First-principles data

| Compound | Symmetry | Theory | r2SCAN-calculated ε_inf |
|---|---|---|---|
| LaBO3 | Pnma | r²SCAN | 3.58 |
| cubic Tm₃ScS₆ | Ia3̄ | r²SCAN | 5.83 |